Relaxed structures from a DFT study of Sb on As's site at the Ga core of the 90° Shockley partial in GaAs (F-43m)

They can include metastable forms and reference structures, such as a clean host or a free molecule. Learned potentials proposed many of the starting structures, and made any amorphous part.

The defect in the dipole's cell (As287Ga288Sb, charge -2), relaxed in r2SCAN:
576
Lattice="19.6274 -19.6999 0.0151 21.968 19.6999 -0.0305 0 0 16.0337" pbc="T T T"
As 20.423 -16.825 0.011
Ga 22.713 -15.994 0.013
As 15.673 -13.541 0.009
As 22.618 -13.536 0.011
Ga 17.992 -12.714 0.013
As 10.979 -10.26 0.017
As 17.966 -10.252 0.011
As 24.874 -10.226 0.004
Ga 20.286 -9.432 0.011
As 20.325 -6.974 0.013
As 27.2 -6.979 0.008
Ga 29.507 -6.19 0.025
Ga 8.593 -6.12 0.02
Ga 15.702 -6.141 0.005
Ga 22.644 -6.146 0.013
As 8.5 -3.661 0.021
As 15.827 -3.682 0.006
As 22.77 -3.688 0.015
As 29.559 -3.741 0.019
Ga 3.808 -2.863 0.014
Ga 18.193 -2.868 0.013
Ga 25.097 -2.858 0.017
As 18.556 -0.426 0.006
Ga 1.11 0.416 0.023
Ga 20.88 0.418 0.01
As 35.433 2.811 -0.012
As 21.148 2.87 0.007
Ga 23.481 3.701 0.011
Ga 37.739 3.696 -0.016
Ga 16.653 3.761 0.003
As 30.597 6.109 0.009
As 16.714 6.193 0.005
As 23.585 6.159 0.005
Ga 32.937 6.948 -0.007
Ga 19.007 6.997 0
Ga 25.917 6.97 0.009
As 12.127 9.425 -0.006
As 19.023 9.442 -0.001
As 25.946 9.434 0
Ga 14.436 10.188 0.005
Ga 21.32 10.268 -0.007
Ga 28.272 10.257 0.007
As 14.418 12.612 0.025
As 21.28 12.721 -0.014
As 28.244 12.723 -0.008
Ga 23.581 13.546 -0.015
As 23.473 16 -0.025
As 3.454 -0.412 0.084
Ga 7.91 0.408 0.068
Ga 30.59 3.623 0.053
Ga 31.878 -3.028 0.157
Ga 13.905 0.637 0.243
As 32.405 -0.633 0.545
Ga 11.636 0.659 1.175
As 34.696 -0.615 1.743
Ga 12.178 -6.08 1.934
As 12.23 -3.606 1.857
As 10.972 2.958 1.87
Ga 8.697 7.028 1.948
As 16.97 -16.824 2.01
Ga 19.271 -15.988 2.017
As 19.164 -13.534 2.014
As 26.039 -13.492 1.99
Ga 14.46 -12.757 2.015
Ga 21.47 -12.711 2.013
As 14.463 -10.271 2.009
As 21.439 -10.255 2.012
As 28.299 -10.243 1.995
Ga 30.604 -9.481 2.011
Ga 9.813 -9.404 2.027
Ga 16.796 -9.436 2.017
Ga 23.742 -9.419 2.014
As 30.596 -7.056 2.026
As 16.839 -6.966 2.023
As 23.777 -6.969 2.015
As 9.823 -6.913 2.017
Ga 19.178 -6.15 2.02
Ga 26.084 -6.147 2.014
As 5.021 -3.67 2.026
As 19.312 -3.69 2.027
As 26.19 -3.695 2.02
Ga 35.091 -3.031 1.983
Ga 21.656 -2.854 2.021
Ga 28.508 -2.9 2.038
Ga 14.672 -2.807 1.988
As 15.221 -0.391 2.04
As 22.002 -0.409 2.012
As 28.789 -0.449 2.028
Ga 17.51 0.411 2.022
Ga 24.38 0.415 1.995
Ga 39.274 0.421 1.974
As 4.232 2.873 2.001
As 17.721 2.871 2.007
As 24.645 2.869 2.004
Ga 34.129 3.549 1.993
Ga 20.024 3.699 2.011
Ga 27.023 3.651 2.022
Ga 6.48 3.769 1.958
Ga 13.219 3.831 1.963
As 27.09 6.128 2.006
As 34.096 6.06 1.988
As 13.271 6.249 2.002
As 20.129 6.156 2.005
Ga 29.438 6.932 2.032
Ga 15.577 6.992 2.01
Ga 22.439 6.985 2.007
As 15.581 9.423 2.02
As 22.471 9.445 2
As 29.459 9.422 2.008
Ga 17.869 10.248 2.003
Ga 24.786 10.27 2.001
As 17.828 12.693 1.997
As 24.758 12.732 1.993
Ga 20.112 13.527 1.989
Ga 27.075 13.567 1.999
As 20.003 15.977 1.976
Ga 22.28 16.816 1.977
As 21.964 19.273 1.982
Ga 32.905 -6.343 2.058
As 32.875 -3.948 2.144
Ga 7.34 -2.792 2.065
Ga 4.66 0.424 2.073
As 31.69 2.772 2.08
As 7.051 -0.332 2.224
Ga 31.067 0.369 2.299
Sb 11.713 -0.366 3.625
Ga 11.126 -2.888 3.933
As 38.102 -0.43 3.924
Ga 35.685 0.362 3.877
Ga 9.851 3.805 3.913
As 9.843 6.239 3.939
As 20.435 -16.822 4.018
Ga 22.726 -15.99 4.024
As 15.665 -13.56 4.014
As 22.619 -13.536 4.017
Ga 17.985 -12.725 4.016
Ga 24.909 -12.702 4.011
As 10.978 -10.276 4.025
As 17.967 -10.264 4.016
As 24.874 -10.253 4.014
Ga 13.299 -9.4 4.006
Ga 20.286 -9.438 4.016
Ga 27.169 -9.433 4.005
As 20.331 -6.981 4.017
As 27.184 -6.996 4.018
As 13.318 -6.911 3.986
Ga 29.484 -6.212 4.027
Ga 15.672 -6.114 4.023
Ga 22.647 -6.142 4.018
Ga 8.652 -6.042 4.03
As 36.228 -3.756 4.016
As 22.78 -3.69 4.019
As 15.773 -3.644 4.032
As 8.656 -3.547 4.04
Ga 3.779 -2.877 4.018
Ga 25.104 -2.855 4.034
Ga 18.159 -2.849 4.023
As 3.444 -0.421 4.019
As 25.437 -0.415 4.028
Ga 1.124 0.421 3.996
Ga 20.867 0.416 4.029
As 28.155 2.819 4.048
As 35.388 2.82 3.984
As 14.301 2.9 3.96
As 21.156 2.869 4.01
As 7.561 3.015 3.987
Ga 16.595 3.7 4.006
Ga 23.493 3.695 4.011
Ga 37.718 3.675 3.975
As 16.688 6.15 4.013
As 23.595 6.159 4.005
Ga 32.934 6.926 4.004
Ga 12.133 7.028 4.003
Ga 18.987 6.969 4.008
Ga 25.927 6.977 4.005
As 19.011 9.419 4.003
As 25.962 9.448 4
As 12.126 9.454 4.01
Ga 14.438 10.205 4.033
Ga 21.309 10.253 4.004
Ga 28.293 10.282 4.007
As 21.269 12.707 3.995
As 28.289 12.763 3.998
Ga 16.679 13.498 4.005
Ga 23.569 13.533 3.994
As 23.452 15.986 3.984
Ga 18.846 16.824 3.972
As 29.506 -3.787 4.058
Ga 31.775 -2.983 4.117
As 32.282 -0.647 4.07
As 18.517 -0.406 4.075
Ga 14.151 0.437 4.056
Ga 27.807 0.354 4.141
Ga 30.562 3.585 4.104
As 30.595 6.082 4.057
As 14.417 12.627 4.058
Ga 8.04 0.634 4.341
Ga 10.236 0.665 5.457
Ga 39.259 0.409 5.934
As 10.927 2.971 5.923
As 16.948 -16.832 6.013
Ga 19.257 -15.999 6.019
As 19.156 -13.541 6.022
As 26.041 -13.491 6.029
Ga 14.486 -12.728 6.016
Ga 21.464 -12.717 6.022
As 14.475 -10.254 6.006
As 21.434 -10.259 6.022
As 28.309 -10.244 6.003
Ga 30.608 -9.453 6.025
Ga 9.812 -9.41 6.03
Ga 16.804 -9.433 6.016
Ga 23.736 -9.421 6.014
As 16.847 -6.97 6.012
As 23.772 -6.971 6.022
As 30.604 -7.026 6.035
As 9.821 -6.919 6.032
Ga 19.182 -6.155 6.017
Ga 12.173 -6.082 6.024
Ga 26.08 -6.146 6.022
As 4.987 -3.708 6.016
As 19.312 -3.7 6.013
As 26.189 -3.704 6.038
As 12.223 -3.602 6.022
Ga 21.651 -2.864 6.017
Ga 35.087 -2.911 6.013
Ga 7.29 -2.826 6.028
Ga 28.472 -2.8 6.041
As 29.083 -0.457 6.047
As 34.825 -0.463 5.979
As 21.975 -0.418 6.022
Ga 24.299 0.423 6.01
As 4.23 2.879 6.016
As 17.7 2.863 6.016
As 24.623 2.874 6.02
Ga 34.188 3.63 6.024
Ga 13.233 3.722 5.977
Ga 20.018 3.684 6.011
Ga 26.988 3.692 6.025
Ga 6.493 3.768 6.023
As 20.124 6.145 6.011
As 34.135 6.112 6.007
As 13.254 6.171 5.992
As 27.073 6.156 6.019
Ga 8.706 7.018 5.962
Ga 15.554 6.964 6.017
Ga 22.437 6.971 6.009
Ga 29.421 6.954 6.038
As 15.574 9.402 6.032
As 22.466 9.43 6.005
As 29.452 9.436 6.018
Ga 17.866 10.227 6.007
Ga 24.781 10.251 6.005
As 17.834 12.671 5.998
As 24.744 12.71 5.997
Ga 20.111 13.53 5.997
Ga 27.058 13.537 5.997
As 20.003 15.985 5.981
Ga 22.282 16.825 5.988
As 21.986 19.285 5.973
Ga 32.901 -6.256 6.073
As 32.87 -3.835 6.118
Ga 14.635 -2.782 6.054
As 6.723 -0.417 6.12
Ga 4.452 0.413 6.065
Ga 17.344 0.415 6.087
As 31.856 2.759 6.11
As 14.959 -0.332 6.211
Ga 32.398 0.319 6.267
As 10.164 -0.393 7.699
Ga 10.807 -2.787 7.917
Ga 27.74 0.357 7.87
Ga 35.965 0.386 7.904
Ga 9.862 3.803 7.942
As 20.424 -16.825 8.026
Ga 22.714 -15.993 8.028
As 15.673 -13.538 8.024
As 22.619 -13.535 8.026
Ga 17.991 -12.713 8.027
Ga 24.899 -12.668 8.02
As 10.973 -10.272 8.037
As 17.964 -10.253 8.026
As 24.875 -10.226 8.02
Ga 13.307 -9.438 8.018
Ga 20.283 -9.434 8.025
Ga 27.179 -9.422 8.007
As 13.354 -6.966 8.001
As 20.318 -6.977 8.027
As 27.201 -6.979 8.022
Ga 29.503 -6.182 8.037
Ga 8.59 -6.125 8.035
Ga 15.698 -6.146 8.02
Ga 22.635 -6.149 8.025
As 36.232 -3.796 7.992
As 8.495 -3.666 8.042
As 15.823 -3.688 8.014
As 22.75 -3.695 8.03
As 29.549 -3.74 8.036
Ga 3.802 -2.868 8.033
Ga 18.187 -2.874 8.023
Ga 25.066 -2.856 8.017
As 18.543 -0.431 8.03
As 25.38 -0.415 8.018
As 38.257 -0.44 7.987
Ga 1.107 0.416 8.044
Ga 20.86 0.418 8.015
As 28.133 2.817 8.017
As 35.437 2.816 8.014
As 7.626 2.885 8.003
As 21.143 2.868 8.021
As 14.359 3.003 8.012
Ga 16.644 3.749 8.019
Ga 23.478 3.699 8.02
Ga 37.74 3.703 7.999
As 30.588 6.071 8.034
As 9.832 6.231 7.97
As 16.71 6.183 8.021
As 23.583 6.158 8.019
Ga 32.921 6.932 8.007
Ga 12.136 6.996 7.993
Ga 19.005 6.99 8.015
Ga 25.913 6.972 8.024
As 12.129 9.425 8
As 19.022 9.436 8.014
As 25.944 9.435 8.016
Ga 14.429 10.215 8.034
Ga 21.319 10.262 8.009
Ga 28.271 10.253 8.022
As 21.278 12.715 8.001
As 28.242 12.719 8.009
Ga 16.687 13.469 8
Ga 23.579 13.54 8.003
As 23.469 15.995 7.993
Ga 18.85 16.796 7.995
As 3.44 -0.417 8.105
Ga 7.874 0.399 8.101
Ga 30.542 3.566 8.066
As 14.404 12.649 8.063
Ga 31.859 -3.026 8.187
Ga 13.881 0.621 8.282
As 32.375 -0.636 8.647
Ga 11.641 0.617 9.333
As 34.681 -0.612 9.729
As 12.238 -3.573 9.873
As 10.966 2.941 9.916
As 16.978 -16.82 10.022
Ga 19.278 -15.985 10.032
As 19.165 -13.532 10.029
As 26.039 -13.497 10.008
Ga 14.46 -12.76 10.031
Ga 21.47 -12.712 10.028
As 14.462 -10.276 10.029
As 21.436 -10.257 10.027
As 28.3 -10.242 10.01
Ga 30.613 -9.496 10.018
Ga 9.813 -9.398 10.043
Ga 16.794 -9.439 10.033
Ga 23.737 -9.424 10.028
As 30.604 -7.074 10.024
As 16.835 -6.97 10.04
As 23.766 -6.975 10.028
As 9.825 -6.903 10.034
Ga 19.172 -6.156 10.035
Ga 26.072 -6.158 10.022
Ga 12.175 -6.058 9.962
As 5.02 -3.672 10.044
As 19.296 -3.698 10.043
As 26.16 -3.707 10.022
Ga 35.098 -3.023 10
Ga 21.633 -2.861 10.032
Ga 28.469 -2.91 10.034
Ga 14.681 -2.809 9.999
As 28.707 -0.453 9.964
As 21.929 -0.411 10.041
Ga 24.264 0.43 10.007
Ga 39.299 0.429 9.996
As 4.23 2.876 10.018
As 17.717 2.863 10.024
As 24.622 2.875 10.027
Ga 34.136 3.555 10.008
Ga 20.021 3.694 10.028
Ga 27.001 3.671 10.025
Ga 6.483 3.762 9.978
Ga 13.21 3.827 9.988
As 27.079 6.142 10.028
As 34.089 6.061 10.005
As 13.267 6.245 10.018
As 20.128 6.151 10.021
Ga 29.433 6.93 10.043
Ga 8.694 7.03 9.969
Ga 15.575 6.984 10.024
Ga 22.437 6.983 10.022
As 15.581 9.417 10.031
As 22.471 9.442 10.017
As 29.46 9.423 10.025
Ga 17.871 10.239 10.02
Ga 24.785 10.27 10.018
As 17.834 12.683 10.013
As 24.758 12.73 10.011
Ga 20.117 13.52 10.008
Ga 27.076 13.567 10.016
As 20.011 15.971 9.995
Ga 22.286 16.813 9.997
As 21.976 19.271 10.012
Ga 32.893 -6.3 10.112
Ga 7.338 -2.793 10.088
As 15.205 -0.398 10.074
Ga 4.63 0.426 10.093
Ga 17.498 0.406 10.052
As 31.687 2.748 10.119
As 32.853 -3.877 10.213
As 7.004 -0.34 10.239
Ga 30.982 0.365 10.386
As 11.764 -0.361 11.652
Ga 35.698 0.4 11.849
Ga 11.192 -2.75 11.934
As 38.088 -0.431 11.92
Ga 9.853 3.811 11.944
As 20.434 -16.823 12.036
Ga 22.723 -15.991 12.041
As 15.671 -13.553 12.029
As 22.612 -13.541 12.034
Ga 17.991 -12.722 12.031
Ga 24.902 -12.714 12.028
As 10.977 -10.268 12.041
As 17.967 -10.262 12.032
As 24.86 -10.269 12.029
Ga 27.154 -9.461 12.018
Ga 13.299 -9.396 12.022
Ga 20.286 -9.441 12.032
As 20.325 -6.984 12.033
As 27.153 -7.032 12.027
As 13.32 -6.905 12.002
Ga 29.465 -6.324 12.028
Ga 15.676 -6.113 12.041
Ga 22.639 -6.15 12.031
Ga 8.672 -6.001 12.045
As 29.449 -3.913 12.02
As 36.236 -3.766 12.022
As 22.756 -3.697 12.032
Ga 3.783 -2.877 12.038
Ga 18.156 -2.853 12.045
Ga 25.073 -2.87 12.026
As 3.441 -0.422 12.048
As 25.335 -0.418 12.023
Ga 1.128 0.422 12.023
Ga 27.646 0.39 11.959
As 35.41 2.846 11.993
As 14.284 2.874 11.976
As 21.15 2.871 12.033
As 7.566 3.009 12.007
Ga 16.583 3.678 12.021
Ga 23.482 3.706 12.028
Ga 37.744 3.688 11.987
As 16.683 6.131 12.024
As 9.84 6.242 11.96
As 23.593 6.168 12.026
Ga 32.933 6.935 12.018
Ga 12.133 7.025 12.02
Ga 18.982 6.958 12.025
Ga 25.925 6.991 12.025
As 12.126 9.449 12.026
As 19.012 9.41 12.02
As 25.967 9.461 12.02
Ga 14.44 10.191 12.044
Ga 21.309 10.247 12.021
Ga 28.3 10.3 12.02
As 21.273 12.702 12.013
As 28.305 12.786 12.013
Ga 16.688 13.485 12.02
Ga 23.572 13.53 12.012
As 23.457 15.984 12.003
Ga 18.85 16.817 11.985
As 15.772 -3.646 12.052
As 8.698 -3.491 12.053
As 18.506 -0.409 12.105
Ga 14.061 0.4 12.065
Ga 20.846 0.421 12.067
As 28.14 2.825 12.051
Ga 30.566 3.594 12.121
As 30.59 6.088 12.074
As 14.426 12.615 12.072
Ga 31.668 -3.051 12.213
Ga 8.058 0.619 12.301
As 31.143 -0.647 12.71
Ga 10.297 0.604 13.317
As 28.875 -0.614 13.815
As 34.805 -0.481 13.894
Ga 39.241 0.413 13.948
As 10.935 2.926 13.923
As 16.951 -16.83 14.029
Ga 19.261 -16 14.037
As 19.154 -13.542 14.04
As 26.038 -13.495 14.045
Ga 14.502 -12.715 14.032
Ga 21.461 -12.721 14.041
As 21.427 -10.265 14.039
As 14.484 -10.246 14.02
As 28.303 -10.244 14.02
Ga 30.608 -9.473 14.048
Ga 9.815 -9.397 14.045
Ga 16.812 -9.427 14.035
Ga 23.729 -9.435 14.031
As 16.852 -6.966 14.031
As 23.755 -6.986 14.037
As 9.826 -6.903 14.047
Ga 19.187 -6.153 14.037
Ga 26.061 -6.189 14.037
Ga 12.174 -6.057 14.027
As 5.001 -3.698 14.033
As 19.315 -3.698 14.036
As 26.129 -3.745 14.04
As 12.228 -3.568 14.027
Ga 28.433 -3.017 14.014
Ga 21.654 -2.863 14.042
Ga 35.077 -2.943 14.008
Ga 7.305 -2.805 14.036
As 21.984 -0.417 14.05
Ga 24.305 0.435 14.045
As 4.228 2.881 14.033
As 17.699 2.864 14.034
As 24.619 2.883 14.038
Ga 13.226 3.721 13.988
Ga 20.016 3.687 14.033
Ga 26.98 3.693 14.03
Ga 34.227 3.674 14.038
Ga 6.491 3.764 14.039
As 20.124 6.147 14.031
As 34.15 6.143 14.019
As 13.251 6.17 14.01
As 27.075 6.158 14.034
Ga 8.7 7.021 13.977
Ga 15.556 6.95 14.028
Ga 22.436 6.976 14.03
As 15.579 9.386 14.039
As 22.469 9.434 14.025
As 29.454 9.451 14.031
Ga 17.868 10.222 14.022
Ga 24.784 10.258 14.024
As 17.84 12.668 14.014
As 24.751 12.717 14.016
Ga 20.116 13.529 14.011
Ga 27.066 13.547 14.012
As 20.007 15.986 13.996
Ga 22.286 16.826 14.003
As 21.974 19.285 13.988
As 30.6 -7.047 14.055
Ga 32.902 -6.296 14.081
As 32.87 -3.87 14.137
Ga 14.641 -2.782 14.08
As 6.752 -0.393 14.121
Ga 4.473 0.418 14.078
Ga 17.332 0.418 14.102
As 31.903 2.812 14.128
Ga 29.419 6.972 14.05
As 14.943 -0.332 14.211
Ga 32.562 0.418 14.364
As 10.182 -0.399 15.604
Ga 10.813 -2.783 15.936
Ga 35.904 0.362 15.898
Ga 9.864 3.802 15.932
Ga 24.898 -12.668 16.035
Ga 13.314 -9.431 16.028
Ga 27.178 -9.422 16.027
As 13.358 -6.961 16.001
As 36.229 -3.789 16
As 25.506 -0.417 15.984
As 38.219 -0.439 15.984
Ga 27.904 0.412 15.984
As 7.627 2.89 16.019
As 28.186 2.857 16.009
As 14.372 3.018 16.02
As 9.832 6.23 15.975
Ga 12.134 6.996 16.012
Ga 16.688 13.471 16.009
Ga 18.848 16.799 16.002
